Formula  System  Functional  Remark  Result
a-InGaZnO4 cooled at a rate of 3 × 10¹² K/s  O atom (neighbours Ga at 1.74 Å (which has 3 O), Zn at 1.95 Å (4 O), Zn at 2.00 Å (4 O); 3.03 Å from the defect) at an O vacancy (charge +2; the missing O was bonded to 1 In, 1 Ga and 1 Zn; nearest metals Zn at 2.2 Å, Ga at 2.5 Å, In at 2.7 Å, Ga at 3.2 Å and In at 3.4 Å)  r²SCAN ΔSCF  not checked against measurements; a learned potential made the glass; without the cell's charged background, about 0.2 eV higher per unit of positive charge  core-electron binding energy shift ΔCEBE of O 1s from the O mean in the defect-free film 0.48 eV
hydroxylated α-Al2O3(0001) surface with 15.3 bridging OH groups per nm²  O atom (in C2H6AlO3; bonded to H, O and Al; donating an H bond to O) of the adsorbed product of the step O-AlMe2* + O3 → O-AlMe(CH2-OOOH)* (earlier: AlMe3 monomer binds at O-H and loses Me as CH4), coverage 0.73 × 10¹⁴ cm⁻²  PBEsol ΔSCF on r²SCAN+rVV10 geometries  not checked against measurements; the product may have lower forms  BE(O 1s) − BE(O 1s, O bonded to O in O3 gas) -4.23 eV